DFT results

An Y_Hf center (10-fold site) in Ga2PtHf2 (C2/m) (1/12 substitution) was studied in r2SCAN, where its substitution energy equals -0.17 eV.
Within PBEsol, Bi substituting for Po in ThOPo (P4/nmm) (1 in 8) (remark: doubtful) is found to have a substitution energy of 1.27 eV.